DFT results

crystal  symmetry  functional  heat of formation [eV per atom]
Ba2CaSe3  #164  DFT-LDA  -2.04
Cd5PbS4Te2  #1  PBEsol+D3(BJ)  -0.47
CGe3  #186  DFT-LDA  0.57
BeCd4SSe4  R3m  HSE  -0.73